Computed values

r2SCAN run on CoSrC in P21/c finished: plasma frequency = 1.31 eV, rms Fermi velocity = 2.98 ×10⁵ m/s, resistivity times mean free path = 92.6 ×10⁻¹⁶ Ω m², lowest plasma frequency = 0.67 eV, highest plasma frequency = 1.58 eV, resistivity times mean free path along best axis = 65.4 ×10⁻¹⁶ Ω m²
r2SCAN run on Au2Nb2Ta3 in P-1 finished: plasma frequency = 4.09 eV, rms Fermi velocity = 3.83 ×10⁵ m/s, resistivity times mean free path = 12.3 ×10⁻¹⁶ Ω m², lowest plasma frequency = 3.53 eV, highest plasma frequency = 4.88 eV, resistivity times mean free path along best axis = 9.14 ×10⁻¹⁶ Ω m²
r2SCAN run on Zn4Pt2LaCa in Amm2 finished: plasma frequency = 4.05 eV, rms Fermi velocity = 4.93 ×10⁵ m/s, resistivity times mean free path = 16.7 ×10⁻¹⁶ Ω m², lowest plasma frequency = 2.47 eV, highest plasma frequency = 4.74 eV, resistivity times mean free path along best axis = 11.3 ×10⁻¹⁶ Ω m²
r2SCAN run on PdUSi in Pnma finished: plasma frequency = 0.93 eV, rms Fermi velocity = 0.97 ×10⁵ m/s, resistivity times mean free path = 60.8 ×10⁻¹⁶ Ω m², lowest plasma frequency = 0.84 eV, highest plasma frequency = 1.05 eV, resistivity times mean free path along best axis = 49.5 ×10⁻¹⁶ Ω m²
r2SCAN+rVV10 run on PaTl2K3Se6 in C2/m finished: plasma frequency = 1.30 eV, rms Fermi velocity = 2.93 ×10⁵ m/s, resistivity times mean free path = 89.1 ×10⁻¹⁶ Ω m², lowest plasma frequency = 0.17 eV, highest plasma frequency = 1.67 eV, resistivity times mean free path along best axis = 55.6 ×10⁻¹⁶ Ω m²
r2SCAN run on Nb2Fe3Ni in P63/mmc finished: plasma frequency = 1.97 eV, rms Fermi velocity = 1.44 ×10⁵ m/s, resistivity times mean free path = 20.5 ×10⁻¹⁶ Ω m², lowest plasma frequency = 1.21 eV, highest plasma frequency = 2.26 eV, resistivity times mean free path along best axis = 16.3 ×10⁻¹⁶ Ω m²
r2SCAN run on AuPt6B3 in P1 finished: plasma frequency = 3.54 eV, rms Fermi velocity = 4.42 ×10⁵ m/s, resistivity times mean free path = 18.8 ×10⁻¹⁶ Ω m², lowest plasma frequency = 3.42 eV, highest plasma frequency = 3.75 eV, resistivity times mean free path along best axis = 16.9 ×10⁻¹⁶ Ω m²
r2SCAN run on Bi3Zr4 in I-43d finished: plasma frequency = 2.31 eV, rms Fermi velocity = 2.57 ×10⁵ m/s, resistivity times mean free path = 25.2 ×10⁻¹⁶ Ω m²
r2SCAN run on RhNi2CaB in P4/mmm finished: plasma frequency = 2.41 eV, rms Fermi velocity = 5.67 ×10⁵ m/s, resistivity times mean free path = 51.6 ×10⁻¹⁶ Ω m², lowest plasma frequency = 2.12 eV, highest plasma frequency = 2.90 eV, resistivity times mean free path along best axis = 35.8 ×10⁻¹⁶ Ω m²
r2SCAN run on PdSc3 in Pnma finished: plasma frequency = 1.94 eV, rms Fermi velocity = 1.62 ×10⁵ m/s, resistivity times mean free path = 23.3 ×10⁻¹⁶ Ω m², lowest plasma frequency = 1.80 eV, highest plasma frequency = 2.08 eV, resistivity times mean free path along best axis = 18.9 ×10⁻¹⁶ Ω m²
r2SCAN run on GaCrMoC in P63mc finished: plasma frequency = 2.58 eV, rms Fermi velocity = 3.05 ×10⁵ m/s, resistivity times mean free path = 23.2 ×10⁻¹⁶ Ω m², lowest plasma frequency = 1.05 eV, highest plasma frequency = 3.07 eV, resistivity times mean free path along best axis = 16.4 ×10⁻¹⁶ Ω m²
r2SCAN run on BiAuPd4 in C2/m finished: plasma frequency = 4.88 eV, rms Fermi velocity = 5.99 ×10⁵ m/s, resistivity times mean free path = 13.3 ×10⁻¹⁶ Ω m², lowest plasma frequency = 4.10 eV, highest plasma frequency = 5.32 eV, resistivity times mean free path along best axis = 10.8 ×10⁻¹⁶ Ω m²